First-principles data

r2SCAN and r2SCAN+rVV10 predicts that Ba2CaSnSe4 (P2/m) has an ε_inf of 6.62, a lattice contribution to the permittivity ε_latt of 28.6, a refractive index n of 2.57, an optical birefringence of 0.104, an optical reflectivity at photon energies below Eg of 0.194 and a clamped-ion polarisability of 38.8 Å³ per formula unit.
HSE06 gives La2Pd2O7 (Fd-3m) an ε_inf of 7.45, a refractive index n of 2.73, an optical birefringence of 0.000, an optical reflectivity at photon energies below Eg of 0.215 and a clamped-ion polarisability of 23.6 Å³ per formula unit.
HSE06 gives rutile magnesium fluoride an ε_inf of 1.92, a refractive index n of 1.38, an optical birefringence of 0.012, an optical reflectivity at photon energies below Eg of 0.026 and a clamped-ion polarisability of 1.82 Å³ per formula unit. When MgF2 (P42/mnm) is measured, the electronic permittivity is 1.9 (rutile), the refractive index is 1.38 (at 500 nm) and the size of the birefringence is 0.012 (single crystal, green light, optically positive).
HSE06 gives C₆H₆NO₆PZn (#11) an ε_inf of 2.71, a refractive index n of 1.65, an optical birefringence of 0.278, an optical reflectivity at photon energies below Eg of 0.060 and a clamped-ion polarisability of 18.3 Å³ per formula unit.
r2SCAN and r2SCAN+rVV10 gives In₃SbSe₆ (#11) (remark: has imaginary modes) an ε_inf of 12.7, a refractive index n of 3.57, an optical birefringence of 0.517, an optical reflectivity at photon energies below Eg of 0.316, a clamped-ion polarisability of 49.0 Å³ per formula unit and a maximum polar-mode LO frequency ωLO of 218 1/cm.
r2SCAN and r2SCAN+rVV10 predicts that TlBi₂Cl₇ (#2) has an ε_inf of 4.25, a lattice contribution to the permittivity ε_latt of 17.5, a refractive index n of 2.06, an optical birefringence of 0.089, an optical reflectivity at photon energies below Eg of 0.120 and a clamped-ion polarisability of 35.4 Å³ per formula unit.
HSE06 gives Na₂Ti₃Cl₈ (#12) an ε_inf of 2.86, a refractive index n of 1.69, an optical birefringence of 0.126, an optical reflectivity at photon energies below Eg of 0.066 and a clamped-ion polarisability of 29.1 Å³ per formula unit.
HSE06 gives BiGaO₃ (#26) an ε_inf of 4.90, a refractive index n of 2.21, an optical birefringence of 0.185, an optical reflectivity at photon energies below Eg of 0.143 and a clamped-ion polarisability of 8.68 Å³ per formula unit.